Calculated properties

Task: estimate the rev-vdW-DF2 result for the reaction Zr(MeCp)2* → Zr(MeCp)* + (MeCp)* on Al-terminated D023-ZrAl3(110) (remark: this method puts whole depositions too far uphill).
Answer: surface reaction energy ΔE, each adsorbate in its own cell -0.42 eV

Task: estimate the rev-vdW-DF2 result for the reaction SiCl3I* → SiCl3* + I* on Mo/Si-terminated tetragonal MoSi2(110) (remark: not checked against measurements).
Answer: surface reaction energy ΔE, each adsorbate in its own cell -0.46 eV

Task: estimate the HSE06-D3(BJ)//r²SCAN+rVV10 with a CCSD(T) cluster correction result for the etch step (*Si)2(*SiF)SiF + F(g) → (*Si)2SiF2 + *SiF• (F• breaking the Si-Si dimer bond; biaxially strained by +2%) on Si(100)-(2×1) passivated with one F per dimer atom (two per dimer) (1.23 nm² slab cell) (remark: not checked against measurements).
Answer: reaction energy ΔE$_r$ from the isolated reactants to the product -3.97 eV

Task: estimate the RPBE//rev-vdW-DF2 result for the reaction Al(acac)(CH3)2* → Al(acac)(CH3)* + CH3* on Al/Ru-terminated RuAl(110) (acac: acetylacetonate) (remark: this method puts whole depositions too far uphill).
Answer: surface reaction energy ΔE, each adsorbate in its own cell -0.01 eV

Task: estimate the rev-vdW-DF2//r²SCAN+rVV10 result for the etch step (*Ge)3GeI + I2(g) → (*Ge)2GeI2 + *GeI (I2 breaking the Ge-Ge back bond) on Ge(111) with one H on each top Ge atom (1.25 nm² slab cell) (remark: not checked against measurements; a ligand bridges two atoms, which the equation doesn't show; other bonds change too).
Answer: reaction energy ΔE$_r$ from the isolated reactants to the product 1.05 eV

Q: What does r²SCAN+rVV10 give for the reaction O-H* + O-BCl2* → (O)2BCl* + HCl (later ligand exchange; following O-H* + BCl3 → O-BCl2* + HCl; the grafted B is bonded to one O of the surface) on hydroxyl-terminated α-Al$_2$O$_3$(0001), 15.3 bridging OH per nm² (in-plane supercell area 1.37 nm²) (remark: not checked against measurements)?
A: The reaction energy to the separated products at the best site found is -0.09 eV.

Task: estimate the rev-vdW-DF2//r²SCAN+rVV10 result for the etch step *Al + *NH2 + HCl(g) + H2O(g) → *Al-Cl + H2O(g) + NH3(g) (HCl turning NH2 into NH3, with H2O as the proton's relay) on AlN(10$\bar{1}$0) with all top-layer Al and N atoms singly terminated by NH$_2$ and H, respectively (A$_{cell}$ = 0.93 nm²) (remark: not checked against measurements).
Answer: E(separated products) − E(separated reactants) -0.88 eV, ΔE$_{rxn}$ (separated reactants → separated products, best site found) -0.98 eV, reaction energy from separated reactants to adsorbed products -1.72 eV and total desorption energy of the two gaseous products 0.84 eV

Task: estimate the RPBE//r²SCAN+rVV10 result for the etch step Cl2(g) → 2 Cl (each on 4 Ni) (Cl2 breaking its Cl-Cl bond) on clean Ni(100) (0.96 nm² slab cell) (remark: not checked against measurements).
Answer: reaction energy ΔE$_r$ from the isolated reactants to the product -3.96 eV

Task: estimate the r²SCAN+rVV10//rev-vdW-DF2 result for the reaction SiH2Cl2* → SiHCl2* + H* on Si-terminated MnP-type RhSi(011) (axes b < a < c) precovered with 4.4 CH2CHCH2 per nm² (slab cell with a surface area of 1.58 nm²) (remark: not checked against measurements; the layer rearranges into a higher form than its reference, and a lower one may exist).
Answer: surface reaction energy ΔE, each adsorbate in its own cell -0.67 eV

Q: What does r²SCAN+rVV10//rev-vdW-DF2 give for the reaction SiH3Cl* → SiH2Cl* + H* on Si-terminated CoSi2(111) precovered with 5.4 Co per nm² (1.12 nm² cell) (remark: not checked against measurements; may include the slab's own magnetism; an adsorbed state may be short-lived; it may split as it lands)?
A: The surface reaction energy ΔE, each adsorbate in its own cell is -0.55 eV.

Q: What does RPBE//r²SCAN+rVV10 give for the reaction O-H* + O-Sb(OEt)2* → (O)2Sb(OEt)* + EtOH (later ligand exchange; following O-H* + Sb(OEt)3 → O-Sb(OEt)2* + EtOH; the grafted Sb is bonded to one O of the surface) on OH-covered a-SiO$_2$ with 4.1 OH nm⁻² (in-plane supercell area 1.45 nm²) (remark: not checked against measurements; one patch of a glass that a learned potential made)?
A: The ΔE$_{rxn}$ (separated products) is -0.18 eV, the pre-desorption reaction energy (to adsorbed products) is 0.27 eV and the desorption energy of the volatile product is -0.45 eV.

Q: What does optB88-vdW//rev-vdW-DF2 give for H$_2$* → 2 H* on silicon-terminated tetragonal WSi$_2$(112) precovered with 9.6 chlorine atoms per square nanometre (slab cell with a surface area of 1.24 nm²) (remark: not checked against measurements; a stray imaginary mode, so a lower structure may lie near; the surface itself rearranges; the layer rearranges into a lower form than its reference; the search may have missed a lower arrangement of the layer; may include a further rebuilding of the surface)?
A: The surface reaction energy ΔE, each adsorbate in its own cell is -0.11 eV.